r2SCAN+rVV10 predicts that the reaction Ru(chd)(CO)3 → Ru(chd)(CO)2* + CO (Ru(chd)(CO)3 = tricarbonyl(1,3-cyclohexadiene)ruthenium) on TiN(111) with a full monolayer of O at the next-layer N lattice sites and 1/3 ML H bonded to O (simulation cell cross-section 0.93 nm²) has a d$_{TS}$(Ru–O) of the bond formed in the reaction of 4.00 Å, a Ru–C separation at the saddle point for the bond that breaks of 3.29 Å, a lower limit of the transition-state imaginary frequency of 83 1/cm and a ZPE(TS) − ZPE(separated reactants) of -0.05 eV.

r2SCAN+rVV10 gives the reaction Ru(tmm)(CO)3 → Ru(tmm)(CO)2* + CO (Ru(tmm)(CO)3 = tricarbonyl(trimethylenemethane)ruthenium) on methylated amorphous SiO2 (a model of SiOCH), with 2.8 Si-CH3 and 1.4 OH per nm² (1.45 nm² cell) (remark: one patch of a glass that a learned potential made; the slab may have a lower form) a d$_{TS}$(Ru–O) of the bond formed in the reaction of 2.69 Å, a Ru–C separation at the saddle point for the bond that breaks of 2.66 Å and a lower limit of the transition-state imaginary frequency of 109 1/cm.

r2SCAN+rVV10 predicts that the reaction Ru(tmm)(CO)3 → Ru(tmm)(CO)2* + CO (Ru(tmm)(CO)3 = tricarbonyl(trimethylenemethane)ruthenium) on monoclinic ZrO$_{2}$($\bar{1}$11), hydroxylated (4.5 bridging OH per nm²) (simulation cell cross-section 1.33 nm²) has a d$_{TS}$(Ru–O) of the bond formed in the reaction of 2.69 Å, a Ru–C separation at the saddle point for the bond that breaks of 2.57 Å and a lower limit of the transition-state imaginary frequency of 133 1/cm.

r2SCAN+rVV10 predicts that the reaction RuO4 → RuO4 (which only trades O with the surface, and is left with no bond to it) on amorphous WO$_{3}$ with an OH density of 4.1 nm⁻², as a model of native W oxide (simulation cell cross-section 1.46 nm²) (remark: one patch of a glass that a learned potential made; the saddle covers only part of the step; the saddle may be that of another motion) has a d$_{TS}$(Ru–O) of the bond formed in the reaction of 1.96 Å, a d$_{TS}$(O–W) of the bond formed in the reaction of 1.93 Å, a Ru–O separation at the saddle point for the bond that breaks of 1.95 Å, a lower limit of the transition-state imaginary frequency of 48 1/cm and a ZPE(TS) − ZPE(separated reactants) of 0.02 eV.

r2SCAN+rVV10 gives the reaction RuO4 → RuO3* + O* on Ru(0001) + (2×2)-O_hcp at θ = 1/4 (simulation cell cross-section 1.01 nm²) a Ru–O separation at the saddle point for the bond that breaks of 2.18 Å, a lower limit of the transition-state imaginary frequency of 66 1/cm and a ZPE(TS) − ZPE(separated reactants) of -0.04 eV.